Calculations on an O vacancy near the interface of amorphous ZrO2 on amorphous Al2O3 (0.1 Å into the amorphous Al2O3 from interface 1) with HISS (remark: one site in one model; a metastable level in HSE06; the same calculation in HSE06 missed its lab check) yield an E_t − E_v (+1/0), a-ZrO2 of 4.16 eV.